Calculated properties

HSE06 predicts that ordered InP0.25As0.5Sb0.25 (I-4, No. 82) has a theoretical minimum direct band gap of 0.454 eV and an optical transition energy (median) of 3.785 eV.
LDA gives Mg2Ge3 (C2/m, No. 12) an E_form of 0.0 eV atom⁻¹.
BEEF-vdW predicts that ordered Cd0.8Zn0.2Se (R-3m, No. 166) (remark: doubtful: it includes the strain energy of another functional's geometry) has an E_form of -0.4 eV atom⁻¹.
MS-B86bl predicts that Ba2Pd6GeAs (R-3m, No. 166) (remark: doubtful: it includes the strain energy of another functional's geometry) has an E_form of -0.7 eV atom⁻¹.
r2SCAN predicts that AgSnSb (P3m1, No. 156) has an a of 4.191 Å, a cell parameter along the c axis of 5.046 Å, a volumetric mass density of 7.535 g/cm3, a mean nearest-neighbour (NN) spacing of 2.929 Å, a shortest bond length from Sn to its first coordination sphere of 2.957 Å and a d_max from Sn to its first coordination shell of 2.970 Å.
PBEsol+DMFT predicts that Sn2CrTe6 (C2/m, No. 12) has a largest long-lived d-shell local moment in the paramagnetic state of 3.366 μB and a largest instantaneous d-shell moment m_inst of 3.588 μB.
optB88-vdW predicts that GePb8C3 (P3m1, No. 156) (+1% biaxial strain in the (0001) plane) has a DOS within ~0.4 eV of EF of 0.418 states/eV per atom.
r2SCAN+D3(BJ) predicts that elemental fluorine (R-3m, No. 166) (at 2 GPa) (remark: doubtful: two programs disagree under rVV10) has a mean atomic volume of 12 Å³/atom.
PBEsol gives Zr2AlC MAX phase (P63/mmc) a C33 of 236.6 GPa, a C44 of 92.68 GPa, a νH of 0.207, a longitudinal wave velocity of the polycrystalline aggregate of 6.940 km/s, a polycrystalline transverse sound velocity of 4.220 km/s and an elastic-constant Debye temperature TD of 539.7 K.
PBEsol predicts that ordered KZr0.5Ti0.5O3 (Cm, No. 8) (+0.8% uniaxial strain along [100]) has a CBM effective mass of 1.40 m_e.
PET-OMat-S (machine-learned potential) predicts that VCu3 (Pmmn) has a Hill shear modulus of 51.01 GPa, an isotropic Young's modulus in the Voigt–Reuss–Hill (VRH) scheme of 137.2 GPa, a ΔE (vs. Fm-3m phase) of -1.94 meV per atom, a νH of 0.345, a longitudinal wave velocity of the polycrystalline aggregate of 5.132 km/s and a polycrystalline transverse sound velocity of 2.495 km/s.
PET-OMAD-S+D3(BJ) (machine-learned potential) predicts that ordered In0.4Ga0.6As0.4Sb0.6 (R3m, No. 160) (-0.8% biaxial strain in the (0001) plane) has a strain energy of 1.166 meV per atom and a half-trace of the in-plane stress tensor (compression negative) of -0.858 GPa.